Simulation summary

At the the study of a defect (r²SCAN+rVV10, against HSE06's band edges) level, a La(Ba) center in barium hafnium telluride BaHfTe3 (space group #62) shows a defect formation enthalpy at mid-gap EF under the growth conditions most favourable to the defect of -0.50 eV.